vdW-DF-C09 run on ordered TiTa0.5Nb0.5Co2Al2 in Cm, no. 8 finished: mean density of states in a window of roughly ±0.4 eV centred on EF = 0.687 states/eV per atom
r²SCAN run on ordered In0.5Ga0.5Sb in P4/mmm, no. 123, uniaxial strain ε = +1% along [110] finished: mean density of states in a window of roughly ±0.2 eV centred on EF = 0.549 states/eV per atom, ⟨vF⟩ = 8.849 10⁵ m/s
GGA-PBEsol run on CaRhSe3 in Cmcm, no. 63 finished: mean density of states in a window of roughly ±0.2 eV centred on EF = 0.461 states/eV per atom
GGA-PBEsol run on MgInAsSe in R3m finished: B0 = 51 GPa